{"formula": "Mg₃NF₃", "sg": "Pm-3m, #221", "xc": "HSE06", "calculated band gap [eV]": 5.36}
{"formula": "Fe₅IrPt₂", "sg": "I4/mmm, #139", "xc": "r2SCAN", "calculated band gap [eV]": 0.00}